First-principles data

formula  space group  system  method  remark  result
TaMoN<sub>2</sub>  Pmma  -  MACE-MPA-0 (machine-learned potential)  -  volume 10.5 Å³ per atom
La<sub>3</sub>CoSn  Pm-3m  -0.8% biaxial strain in the (111) plane  SevenNet-l3i5 (machine-learned potential)  -  energy relative to the unstrained cell 0.707 meV/atom; mean in-plane stress, positive in tension -0.458 GPa
Li6PN  P-6m2  1 + 1 superlattice  HSE06  -  calculated band gap 1.13 eV
YAgTe<sub>2</sub>  P-3m1  -  r2SCAN+D3(BJ)-ATM  -  energy of formation -1.10 eV per atom
In<sub>3</sub>GaTeS<sub>3</sub>  Pm  -  PET-MAD-S 1.6 (machine-learned potential)  -  volume 26.0 Å³ per atom
Mg<sub>3</sub>ZnSe<sub>4</sub>  I-42m  -  PBEsol  -  elastic Debye temperature 245.3 K
Nb4Ta3TiSi4  C2/m  -  PBEsol  -  transverse speed of sound in a polycrystal 2.763 km/s; elastic Debye temperature 365.3 K
Sc4PAs3  Cmmm  -  r2SCAN  -  lowest optical phonon at the zone centre (negative if imaginary) 119.2 cm⁻¹
HfNb2Mo3  Amm2  -  MS1  -  density of states within about 0.2 eV of the Fermi level 0.877 states/eV per atom
MnPd  Cmmm  -  PBEsol  not the ground state  density 9.340 g/cm³; mean distance to the nearest neighbour 2.644 Å; lattice constant a 3.458 Å; lattice constant b 12.45 Å; lattice constant c 4.000 Å; mean distance from the Pd site to its 12 nearest neighbours 2.742 Å
Al<sub>4</sub>As<sub>3</sub>Sb  Pmm2  +0.5% biaxial strain in the (001) plane  r2SCAN+rVV10  -  volume 24.4 Å³ per atom
Ba<sub>10</sub>CaLa  I4/mmm  +2% biaxial strain in the (100) plane  r2SCAN  -  density of states within about 0.4 eV of the Fermi level 1.496 states/eV per atom; energy relative to the unstrained cell 3.250 meV/atom; mean in-plane stress, positive in tension 0.405 GPa
In<sub>2</sub>AlGaSe<sub>4</sub>  P1  -  HSE06  doubtful: it includes the strain energy of another functional's geometry  energy of mixing from InAlSe2 and InGaSe2 in the Cc structure 1.615 meV/atom
CoRuPd<sub>4</sub>Al<sub>6</sub>  I4/mmm  -  HISS  -  calculated band gap 0.00 eV
BaIn3Bi  Fmm2  -  HSE06  -  density of states within about 0.4 eV of the Fermi level 0.378 states/eV per atom
TiIrAl<sub>3</sub>  P3m1  -  r2SCAN  -  volume 16.9 Å³ per atom
CdZn4Te5  R3m  -  PET-OMAD-S (machine-learned potential)  without LO-TO splitting  top optical phonon 198 cm⁻¹
ZrSn<sub>3</sub>S<sub>6</sub>Se<sub>2</sub>  R-3m  -  PET-MAD-S 1.6 (machine-learned potential)  -  bulk modulus 42 GPa
strontium scandate (SrSc<sub>2</sub>O<sub>4</sub>)  Ama2  +0.5% biaxial strain in the (010) plane  r2SCAN  -  energy relative to the unstrained cell 0.268 meV/atom; mean in-plane stress, positive in tension 0.498 GPa
Mg<sub>3</sub>Cd<sub>2</sub>HgTe<sub>6</sub>  P3m1  -  r2SCAN+SOC  doubtful: it includes the strain energy of another functional's geometry  energy of formation -0.75 eV per atom
K<sub>2</sub>CdSiTe<sub>4</sub>  I-42m  +3.6% shear strain between [110] and [001]  PBEsol  doubtful  mean electronic relative permittivity 7.377; long-wavelength refractive index (mean over directions) 2.716
Cu<sub>2</sub>CdSnS<sub>2</sub>Te<sub>2</sub>  Fmm2  -  PBEsol  -  transverse speed of sound in a polycrystal 1.915 km/s; elastic Debye temperature 219.7 K
LuRu<sub>3</sub>B  Pm-3m  -  rev-vdW-DF2  -  density of states within about 0.2 eV of the Fermi level 1.396 states/eV per atom
calcium metastannate (CaSnO<sub>3</sub>)  C2/m  -  rVV10  without LO-TO splitting  top optical phonon 660 cm⁻¹
hcp In  P63/mmc  -  PBEsol  doubtful: the k-mesh, or the interpolation on it, may be too coarse  lattice constant a 3.360 Å; lattice constant c 5.270 Å
InGa3PSb3  P3m1  +1% uniaxial strain along [0001]  GAM  -  volume 30.7 Å³ per atom
TeSe2  C2/m  -  r2SCAN+D3(BJ)  -  calculated band gap 0.43 eV
CsCaCO<sub>3</sub>F  P-6m2  on the lattice of CsPbCO3F  DD-r2SCANH  -  calculated band gap 8.27 eV
TiTaW<sub>2</sub>Si<sub>2</sub>  Fmm2  -  r2SCAN  -  electron-phonon coupling constant λ 0.693; electrons' mean free path at 300 K 2.672 nm
In<sub>2</sub>AlP<sub>2</sub>As  Cm  at 2 GPa  DD-RSH-CAM  -  calculated smallest direct gap 1.837 eV
BaTiAs<sub>2</sub>O<sub>8</sub>  P-3m1  -  r2SCAN+rVV10  -  hole mass (harmonic mean over directions) 1.815 m_e
HfPd2  P6/mmm  -  N12  -  volume 16.6 Å³ per atom